| Crystal | Space group | System | Functional | Lowest q = 0 optical phonon frequency ν_opt (minus sign if imaginary) [1/cm] |
|---|---|---|---|---|
| ordered Ga0.5Al0.5P | P-4m2 | -2.4% biaxial strain parallel to (100) | PBEsol | 109.1 |